NaCuSe (P63/mmc) | r2SCAN meta-GGA | mass density: 4.60 g cm⁻³ | decomposition energy ΔE_d (compound minus competing phases): 25 meV atom⁻¹ | atomisation energy per atom: 3.23 eV per atom
YRu3B2 (P6/mmm) | GGA-PBE | mass density: 8.65 g cm⁻³ | decomposition energy ΔE_d (compound minus competing phases): -5 meV atom⁻¹ | atomisation energy per atom: 6.62 eV per atom | D(E_F): 0.62 per eV per atom
LuOCl (P4/nmm) | HSE06 hybrid DFT | mass density: 6.70 g cm⁻³
RuBr2Cl6 (P-1) | r2SCAN+rVV10 | mass density: 3.18 g cm⁻³ | decomposition energy ΔE_d (compound minus competing phases): 12 meV atom⁻¹ | atomisation energy per atom: 2.43 eV per atom
BaRh4P4 (Cmmm) | r2SCAN meta-GGA | mass density: 5.66 g cm⁻³ | decomposition energy ΔE_d (compound minus competing phases): 25 meV atom⁻¹ | atomisation energy per atom: 5.09 eV per atom | D(E_F): 0.32 per eV per atom
Ti2ZnN (P63/mmc) | GGA-PBE | mass density: 5.49 g cm⁻³ | decomposition energy ΔE_d (compound minus competing phases): 29 meV atom⁻¹ | atomisation energy per atom: 5.27 eV per atom | D(E_F): 0.53 per eV per atom
pyrochlore Bi2Ru2O7 | r2SCAN meta-GGA | mass density: 8.82 g cm⁻³ | decomposition energy ΔE_d (compound minus competing phases): 8 meV atom⁻¹ | atomisation energy per atom: 4.59 eV per atom | D(E_F): 0.24 per eV per atom
Li2O3(O2) (Pmn21) | r2SCAN meta-GGA | mass density: 2.21 g cm⁻³ | decomposition energy ΔE_d (compound minus competing phases): 120 meV atom⁻¹ | atomisation energy per atom: 3.24 eV per atom | D(E_F): 0.20 per eV per atom